- ReLi$_2$Cl$_6$ (space group R$\bar{3}$): LDA (remark: not the ground state; doubtful) effective mass of electrons 1.88 m_0
- Ga$_3$P$_2$N (space group Cmc2$_1$), [001] axis strained uniaxially by +2.4%: PBEsol (remark: doubtful) effective mass of electrons 0.12 m_0
- MgSnS3 (space group P1): LDA (remark: doubtful) effective mass of electrons 0.16 m_0
- calcite-type SrCO3 (space group R-3c): PBEsol effective mass of electrons 0.72 m_0
- ScAlN$_2$ (space group R$\bar{3}$m), +3% [11$\bar{2}$0] uniaxial strain, lateral dimensions fixed: PBEsol (remark: doubtful) effective mass of electrons 0.36 m_0
- m-ZrO$_2$: PBEsol effective mass of electrons 1.40 m_0
- AgCuS (space group Pnma), [010] axis strained uniaxially by +0.5%: PBE (remark: doubtful) effective mass of electrons 0.98 m_0
- YTeI, sheet: PBEsol effective mass of electrons 0.62 m_0
- Hg$_3$Cd$_4$SeTe$_6$ (space group Cm): LAK effective mass of electrons 0.05 m_0
- YAlN$_2$ (space group R3m): LAK effective mass of electrons 0.27 m_0
- LaGaO3 (space group Imma), -1.5% uniaxial strain along [001]: PBE effective mass of electrons 0.41 m_0
- SnS2, sheet, +1.5% biaxial strain in its plane: PBEsol effective mass of electrons 0.38 m_0
- ScAl$_3$O$_6$ (space group Cm), +2.4% (100) biaxial strain: mBJ (remark: doubtful) effective mass of electrons 2.12 m_0
- theta-Al2O3 (space group C2/m), -2% biaxial strain in the (001) plane: PBE effective mass of electrons 0.38 m_0
- LiBSiO$_4$ (space group I$\bar{4}$): r²SCAN effective mass of electrons 0.56 m_0
- cubic perovskite BaTiO$_3$, [110] axis strained uniaxially by +1%: r²SCAN effective mass of electrons 0.62 m_0 [measured: unstrained BaTiO3 (phase not stated): electron mass 10 m_e (smallest effective mass, slightly oxygen-deficient)]
- GaB$_3$N$_2$As$_2$ (space group Pmm2), pressurized to 4 GPa: rev-vdW-DF2 (remark: doubtful: the gap is so narrow that the bands may be inverted) effective mass of electrons 0.43 m_0
- Ga$_3$AlN$_4$ (space group Pm), [010] axis strained uniaxially by -1.2%: PBEsol effective mass of electrons 0.21 m_0
- Zn$_3$TeO$_6$ (space group R3), -3.6% biaxial strain parallel to (0001), zero out-of-plane strain: PBEsol effective mass of electrons 0.26 m_0
- SnGe4Te5 (space group Cm), +2.4% biaxial strain in the (001) plane: AM05 effective mass of electrons 0.22 m_0
- Al$_2$SeS (space group P3m1): PBE+D3(BJ) effective mass of electrons 0.52 m_0
- WMo$_3$S$_6$Se$_2$ (space group Cm), pressurized to 1.5 GPa: LDA (remark: doubtful) effective mass of electrons 0.49 m_0
- CdSn2ZnO4 (space group Imm2), at 3 GPa: r²SCAN+D3(BJ) effective mass of electrons 0.77 m_0
- TiZrS$_4$ (space group P3m1), [11$\bar{2}$0] axis strained uniaxially by +0.75%: PBE+D3(BJ) (remark: doubtful: the gap is so narrow that the bands may be inverted) effective mass of electrons 0.98 m_0
- SiO$_2$ (space group C2), [010] axis strained uniaxially by -3%: PBEsol effective mass of electrons 0.59 m_0 [measured: SiO2 (amorphous): electron mass 0.5 m_e (film, tunnelling effective mass, thermally grown thin oxide, Fowler-Nordheim tunnelling)]
- NaO$_3$F (space group P2$_1$3): PBEsol effective mass of electrons 4.53 m_0
- GaSc$_5$N$_6$ (space group Amm2): r²SCAN effective mass of electrons 0.52 m_0
- GeSi$_5$N$_8$ (space group I$\bar{4}$), +2% (110) biaxial strain: PBEsol effective mass of electrons 0.71 m_0
- Na$_3$Cu$_5$O$_4$ (space group Cm): PBEsol effective mass of electrons 1.05 m_0
- WMoS2Se2 (space group P3m1), +1% biaxial strain in the (0001) plane, other dimensions held: PBE+D3(BJ) (remark: doubtful: the k-points may have missed a band edge, or a crossing of bands) effective mass of electrons 0.56 m_0
- α-CsCl (space group Pm-3m): PBE effective mass of electrons 0.36 m_0
- HfZrTi2O8 (space group Pmm2): LDA effective mass of electrons 0.91 m_0